Calculated properties

We ran GGA-PBEsol on diffusion of Ti through the fcc Al lattice (remark: the same calculation in r2SCAN missed its lab check) and found that its migration energy of the substitutional titanium–aluminum vacancy complex is 1.58 eV.